Calculated properties

Within DSH+SOC, neutral sulfur on the selenium site (next to 3 Pt) in HfPtS₂Se₂ (space group P3m1) (24 atoms/cell) is found to have a calculated widest band gap in the vicinity of the Fermi level of 1.004 eV and a calculated HOMO-LUMO energy gap ΔEHL of 1.004 eV.
Within PBEsol, a (010)-oriented surface of Au₆Ag₅Ge (space group C2/m) (film thickness 13.0 Å) is found to have a surface formation energy of 1.15 J/m².
Within r2SCAN, CaMgLa4Zn6 (space group I4/mmm) is found to have a V/N of 24.7 Å^3/atom.
Within HSE06, Y₅BiSc₂O₁₂ (space group P1) is found to have a strong optical absorption onset E_onset at 10 μm⁻¹ of 5.048 eV, a reflectance R at λ = 589 nm of 11.59 %, an index of refraction at 589 nm of 2.032, an optical extinction coefficient at a wavelength of 589 nm of 0.000, an index of refraction at 193 nm of 2.779 and an optical extinction coefficient at a wavelength of 193 nm of 0.507.
Within TASK, the (100) surface of RbCl2 (space group I4/mmm) (6.7 Å film) is found to have an EA of 3.22 eV.
Within HSE06, cobalt incorporated on the vanadium sublattice in Nb₄VC₂N₃ (space group P3m1) (sublattice concentration 1/4) (remark: doubtful) is found to have a M_tot per cell of 1.846 μ_B.
La₂Ni₃PtGe₄ (space group C222) was studied in PBEsol, where its N(E) within ~0.4 eV of EF equals 0.608 states/eV per atom.
Within optB88-vdW, zinc incorporated on the copper sublattice in TlCuS (space group P4/nmm) (sublattice concentration 1/8) (remark: doubtful: it includes the strain energy of another functional's geometry) is found to have a substitution energy E_sub of -0.05 eV.